Pb₂₅Na₂Se₂₇ [R3m], far configuration; CHGNet 0.3.0 (machine-learned potential); defect pairing energy (negative when pairing is favourable): 0.051 eV
Ni₁₆Cu₂Al₂₇ [C2/m], closely spaced impurity pair; HISS (remark: doubtful: it includes the strain energy of another functional's geometry); defect pairing energy (negative when pairing is favourable): 0.033 eV
Sn₇NbIr₄ [Amm2], intermediate defect pair; optB88-vdW (remark: doubtful: it includes the strain energy of another functional's geometry); defect pairing energy (negative when pairing is favourable): 0.291 eV
Ga₂Au₂YBa₇ [Imma], far configuration; hybrid DFT (HSE06) (remark: doubtful: it includes the strain energy of another functional's geometry); defect pairing energy (negative when pairing is favourable): 0.218 eV
Si15Cl [Cm], middle pair; SevenNet-0 (machine-learned potential) (remark: doubtful); defect pairing energy (negative when pairing is favourable): -1.329 eV
Ti4Si2CdSb5 [Cm], far pair; HSE03+SOC (remark: doubtful: it includes the strain energy of another functional's geometry); defect pairing energy (negative when pairing is favourable): 0.001 eV
Ta₂In₂CO₇ [P1̄], closely spaced impurity pair; CHGNet 0.3.0+D3(BJ) (machine-learned potential); defect pairing energy (negative when pairing is favourable): -5.522 eV
Ta₂Al₂Mg₄SeN₇ [P1], far configuration; HISS (remark: doubtful: it includes the strain energy of another functional's geometry); defect pairing energy (negative when pairing is favourable): -0.660 eV
Ge₇SbSSe₆Te [P1], closely spaced impurity pair; rVV10 (remark: doubtful: the reference from which the result counts may be unsound); defect pairing energy (negative when pairing is favourable): -0.264 eV
AlTi₈S₉ [Cc], intermediate defect pair; DFT (r2SCAN) (remark: doubtful: the cell, or its vacuum, may be too small for this result); defect pairing energy (negative when pairing is favourable): 0.083 eV
WTa₃Ca₃N₇Cl [Cm], closely spaced impurity pair; r²SCAN+SOC (remark: doubtful: it includes the strain energy of another functional's geometry); defect pairing energy (negative when pairing is favourable): -3.797 eV
SnTi₁₇ [Cmme], far configuration; hybrid DFT (HSE06) (remark: doubtful: it includes the strain energy of another functional's geometry); defect pairing energy (negative when pairing is favourable): 0.081 eV
Ti₃Tl₃Cs₆Br₁₆Cl₂ [Cm], intermediate defect pair; DFT (r2SCAN) (remark: doubtful: the cells may be in different spin or electronic states, so their differences needn't come from the stated change); defect pairing energy (negative when pairing is favourable): 0.189 eV
Nb₂PbLi₅O₈ [P2], intermediate defect pair; DFT (r2SCAN) (remark: doubtful: the cell, or its vacuum, may be too small for this result); defect pairing energy (negative when pairing is favourable): -0.709 eV
In₇CdP₄As₃Sb [P1], intermediate defect pair; r²SCAN+SOC (remark: doubtful: it includes the strain energy of another functional's geometry); defect pairing energy (negative when pairing is favourable): 0.092 eV
BiHg₇O₈ [P1], intermediate defect pair; PET-MAD-S 1.6+D3(BJ) (machine-learned potential); defect pairing energy (negative when pairing is favourable): 0.156 eV